First-principles data

formula & case & functional & remark & result \\
\hline
process HCl + Hf(OH)3(OHfF2(OH)) → HfF2Cl(OH) + Hf(OH)4 in the aqueous phase & pure water as a continuum only, non-dissociated solutes at 1 mol/L & r2SCAN-D4/SMD//B3LYP-D4 & checked against only a few measurements & Δ_rG(25 °C) -16.6 kJ mol⁻¹ \\
reaction NH2OH + SiH3(GeH3) → GeH3(ONH2) + SiH4 in aqueous solution & pure water as a continuum only, non-dissociated solutes at 1 mol/L & r2SCAN-D4/SMD//B3LYP-D4 & checked against only a few measurements & Δ_rG(25 °C) 0.5 kJ mol⁻¹ \\
aqueous reaction H2O + H16Ge10 (SMILES [GeH2]1[GeH]2[GeH2][GeH]3[GeH2][GeH]1[GeH2][GeH]([GeH2]2)[GeH2]3) → H18Ge10O (SMILES [OH][GeH2][GeH]1[GeH2][GeH]2[GeH2][GeH2][GeH2][GeH]([GeH2]1)[GeH2]2) & pure water as a continuum only, non-dissociated solutes at 1 mol/L & ωB97M-V/C-PCM//B3LYP-D4 & checked against only a few measurements & Δ_rG(25 °C) 55.0 kJ mol⁻¹ \\
aqueous reaction H2O + H16Ge10O2 (SMILES [OH][Ge]1([OH])[GeH]2[GeH2][GeH]3[GeH2][GeH]([GeH2]2)[GeH2][GeH]1[GeH2]3) → H18Ge10O3 (SMILES [OH][Ge]([OH])([OH])[GeH]1[GeH2][GeH]2[GeH2][GeH2][GeH2][GeH]([GeH2]2)[GeH2]1) & pure water as a continuum only, non-dissociated solutes at 1 mol/L & ωB97M-V/SMD//B3LYP-D4 & checked against only a few measurements & Δ_rG(25 °C) 18.5 kJ mol⁻¹; change in electronic energy on reaction -5.0 kJ mol⁻¹ \\